First-principles data

Compound; Space group; System; Method; Remark; Result
beta-Si3N4; -; B-for-Si substitution next to an interstitial H atom, net magnetization 0 μB (q = 0), 1 μB (q = -1), metastable geometry for q = 0; DD-r²SCAN; "a lower electronic state was found; one charge is never the lowest (negative U); such values missed their lab check"; "vertical photoionisation energy for electron release from charge state -1 6.64 eV; vertical PL energy, valence band hole captured by the defect at q = -1 0.31 eV"
monoclinic HfO2; P2_1/c, monoclinic; Fe-for-Hf substitution, N↑ − N↓ equivalent to 5 μB at q = +1 and 4 μB at q = 0; DFT (r2SCAN); "the spin is unsure; one charge would lose its carrier to a band; the host also self-traps holes; such energies were too low in their lab check"; E_opt (vertical), hole photoionization to the valence band from charge +1 0.90 eV
GaN; -; interstitial Ru atom, net magnetization 1 μB (q = +1), 0 μB (q = 0), metastable geometry for q = 0; HISS; "one charge is never the lowest (negative U); a lower electronic state was found; such values missed their lab check"; "vertical photoionisation energy for electron release from charge state 0 1.63 eV; vertical PL energy, valence band hole captured by the defect at q = 0 2.43 eV"
α-Al2O3; R-3c, rhombohedral; interstitial Ir atom, N↑ − N↓ equivalent to 0 μB at q = -1 and 1 μB at q = -2; DFT (r2SCAN); "the same atoms are lower as another defect; such energies were too low in their lab check"; "vertical photoionisation energy for electron release from charge state -2 3.55 eV; vertical PL energy, valence band hole captured by the defect at q = -2 3.60 eV"
ZrHfO4; Pc, monoclinic; Ga-for-Hf substitution, N↑ − N↓ equivalent to 1 μB at q = 0 and 0 μB at q = -1; HISS; "the same atoms are lower as another defect; the host also self-traps holes; such values missed their lab check"; E_opt (vertical), hole photoionization to the valence band from charge 0 2.98 eV
beta-Ga2O3; C2/m; interstitial N, net spin 1 μB at charge 0 and 0 μB at charge -1, in a metastable form at charge 0; hybrid DFT (HSE06); such energies were too low in their lab check; vertical photoionisation energy for electron release from charge state -1 3.04 eV
monoclinic ZrO2; -; Li-for-Zr substitution, N↑ − N↓ equivalent to 1 μB at q = -2 and 0 μB at q = -3; DFT (r2SCAN); "one charge is never the lowest (negative U); the host also self-traps holes; such energies were too low in their lab check"; E_opt (vertical), hole photoionization to the valence band from charge -2 1.86 eV
ZnGaInO4; P2/m, monoclinic; Ga self-interstitial, cation-ordered cell, M = 1 μB at charge +2, M = 0 μB at charge +1, metastable structure in charge state +2; DFT (r2SCAN); "one charge is never the lowest (negative U); the same atoms are lower as another defect; such energies were too low in their lab check"; "vertical photoionisation energy for electron release from charge state +1 0.92 eV; vertical PL energy, valence band hole captured by the defect at q = +1 0.87 eV"
α-quartz SiO2; P3_221, trigonal; P-for-Si substitution, N↑ − N↓ equivalent to 0 μB at q = +1 and 1 μB at q = 0; hybrid DFT (HSE06); "one charge is never the lowest (negative U); such energies were too low in their lab check"; "vertical photoionisation energy for electron release from charge state 0 5.18 eV; vertical PL energy, valence band hole captured by the defect at q = 0 2.65 eV"
diamond cubic Si; Fd-3m; W on Si's site, net spin 2 μB at charge 0 and 1 μB at charge -1; DD-r²SCAN; such values missed their lab check; "vertical photoionisation energy for electron release from charge state -1 0.11 eV; vertical PL energy, valence band hole captured by the defect at q = -1 1.03 eV; E_opt (vertical), hole photoionization to the valence band from charge 0 1.14 eV"
4H-SiC; -; P-for-C substitution next to a Si-site vacancy, at the h site of Si and the k site of C, spin moment 1 μB in charge state 0 and 0 μB in charge state -1; DD-r²SCAN; "the same atoms are lower as another defect; the spin is unsure; it has rearranged away from the named sites; such values missed their lab check"; "vertical photoionisation energy for electron release from charge state -1 2.11 eV; vertical PL energy, valence band hole captured by the defect at q = -1 1.39 eV"
bixbyite In2O3; -; O self-interstitial, N↑ − N↓ equivalent to 1 μB at q = +1 and 0 μB at q = 0; hybrid DFT (HSE06); "the host also self-traps holes; such energies were too low in their lab check"; E_opt (vertical), hole photoionization to the valence band from charge +1 2.56 eV
zinc-blende SiGe; F-43m; Ga on Si's site next to a vacancy of Si, an ordered alloy, net spin 1 μB at charge -2 and 0 μB at charge -3; DD-r²SCAN; "the same atoms are lower as another defect; the pair isn't bound at some charges; such values missed their lab check"; "vertical photoionisation energy for electron release from charge state -3 0.19 eV; vertical PL energy, valence band hole captured by the defect at q = -3 0.91 eV"
CuAu-I ordered InGaAs2; P-4m2; As on In's site, net spin 0 μB at charge +2 and 1 μB at charge +1; DFT (r2SCAN); such energies were too low in their lab check; E_opt (vertical), hole photoionization to the valence band from charge +2 0.28 eV